| crystal | space group | case | method | remark | result |
|---|---|---|---|---|---|
| e + SO2 → O + SO+ + 2e (dissociative ionization, gas phase) | - | - | CCSD(T)//ωB97X-D3(BJ) | not checked against measurements | 0 K thermochemical limit for the reaction 15.77 eV |
| hydroxylated m-HfO2(-111) slab with 2.3 singly coordinated and 2.3 bridge-bonded OH groups per nm² of surface | - | surface Hf atom (bonded to 6 O, and to O of the adsorbate; 1.9 Å below the adsorbate-free surface's top heavy atom; one of 2 alike) beside intact adsorbed CoCp(CO)2, surface coverage 0.76 nm⁻² | PBEsol ΔSCF on r2SCAN+rVV10 geometries | its lab check passed, but had no case like this; a bond of the surface opens; less sure, as electrons probably drifted into a level that the hole pulls down; less sure for a transition metal in a compound | Hf 4f7/2 chemical shift referenced to the substrate's own Hf 4f7/2 line 0.14 eV |
| (CH3)3CN* + O* -> CH3C(CH2)(CH3)N* + OH* on Mo (110) | - | - | rev-vdW-DF2 | - | dTS(C-H), breaking bond 1.58 angstrom; transition-state H–O distance for the bond being formed 1.12 angstrom; magnitude of the imaginary vibrational wavenumber at the saddle point, slab kept rigid 791 cm^-1; transition-state net Bader charge of the adsorbate -1.95 e; ΔZPE‡ (forward) -0.14 eV |
| HfAl3 | I4/mmm | Hf(i), one host Al atom dislodged from its regular site, D022 ordering | LAK + defect scattering theory | not checked against measurements; less reliable, as a host atom has left its site | direction-averaged residual resistivity per atomic percent in the dilute limit 18.1 μΩ cm per at.% |
| OH-terminated α-cristobalite SiO2(101) bearing 4.9 single Si–OH groups per square nanometer | - | C atom (in C4H12NO3Si; bonded to 2 H, O and Si) of the adsorbed product of the step O-SiMe2(NMe2)* + O3 → O-SiMe(NMe2)(CH2-OOOH)* (earlier: SiMe2(NMe2)2 binds at O-H and loses NMe2 as HNMe2), surface coverage 0.61 nm⁻² | PBEsol ΔSCF on r2SCAN+rVV10 geometries | its lab check passed, but had no case like this; the product may have lower forms | C 1s XPS peak position on a binding-energy scale zeroed at the adsorbate-free surface's vacuum level and calibrated with one measured line 291.56 eV |
| OH-functionalized Si(100)-(2×1) with one OH/H pair on each dimer, identically oriented throughout the row | - | reaction O-H* + SiH2Cl2 → O-SiH2Cl* + HCl (first ligand exchange), 1.18 nm² supercell | transition-state theory on HSE06-D3(BJ)//r2SCAN+rVV10 with a CCSD(T) cluster correction | r2SCAN+rVV10 missed its lab check on barriers | log10 k for the surface reaction of the adsorbed reactant (k in s⁻¹, 300 °C) 6.9; log10 k for the surface reaction of the adsorbed reactant (k in s⁻¹, 400 °C) 7.6 |
| Zr(cyclo[CCHCHCHCH]) adsorbed on Si-terminated ZrSi2(021) (axes c < a < b) | - | - | r2SCAN+rVV10//rev-vdW-DF2 | the same calculation in rev-vdW-DF2 missed its lab check | formation energy, ΔE_form, using solid Zr, CH4 gas and H2 gas as references 4.19 eV |
| Si DB with three O nearest neighbours near the Si(110)/SiO2 interface (model #2) | - | distance from interface 1 into the amorphous SiO2: 3.5 Å | HSE06 | one site in one model | total spin magnetisation in charge state +1 0.00 μ_B; Si–O bond length, the shortest bond of the Si atom, in charge state +1 1.587 angstrom; intrinsic atomic orbital (IAO) partial charge of Si in charge state +1 1.83 e |
| atomic H adsorbed on TiN(111), with a full layer of O in the places of the next N | - | coverage of 1.08 nm⁻² | r2SCAN+rVV10 | an idealized termination | Bader charge on the adsorbate (net, positive for electron loss) 0.63 e; adsorption-induced work function change -0.56 eV; absolute value of the Hirshfeld magnetic moment on the adsorbate 0.00 μ_B |
| a-In-Ga-O (cation ratio In:Ga = 1:2) | - | Ga atom (neighbours O at 1.81, 1.84, 1.93 and 2.15 Å; H at 1.72 Å; nearest metal Ga at 2.80 Å; 1.72 Å from the defect) at an O vacancy holding two H (charge +2; as one H on metal and a hydroxyl; the missing O was bonded to 4 Ga; nearest metals Ga at 1.8 Å, Ga at 2.0 Å, Ga at 2.2 Å, Ga at 2.2 Å and Ga at 3.3 Å) | r2SCAN | such values missed their lab check; a learned potential made the glass | nuclear quadrupole coupling constant C_Q of ⁷¹Ga -26.0 MHz; quadrupolar asymmetry 0.54 |
| a-In-Zn-O (cation ratio In:Zn = 1:2) | - | O atom (bonded to 2 In and 2 Zn; 3.76 Å from the defect) at interstitial H (charge -1; as a hydroxyl; nearest metals Zn at 2.5 Å, Zn at 2.5 Å, In at 2.5 Å, Zn at 2.6 Å and Zn at 2.8 Å) | r2SCAN | not checked against measurements; a learned potential made the glass; metals trap two of the electrons, and in HSE06 such forms are almost never as stable as charge +1; without the cell's charged background, about 0.2 eV higher per unit of positive charge; with the core hole its sign may differ | initial-state ΔBE(O 1s) vs. the O mean in the defect-free film 0.03 eV; ΔEB(O 1s, initial state) with respect to the same site in the defect-free cell 0.00 eV |
| a-InGaZnO4 at a low density of 5.24 g/cm³ | - | O atom (neighbours Ga at 1.89 Å (which has 4 O), In at 2.05 Å (5 O), In at 2.09 Å (6 O); 3.39 Å from the defect) at interstitial H (charge -1; as H on metal; nearest metals Ga at 1.6 Å, Zn at 2.4 Å, Zn at 2.4 Å, Zn at 2.8 Å and In at 3.0 Å) | r2SCAN ΔSCF | not checked against measurements; a learned potential made the glass; usually not the lowest form at this charge; without the cell's charged background, about 0.2 eV higher per unit of positive charge | O 1s binding energy relative to the average for oxygen in the defect-free film -0.53 eV |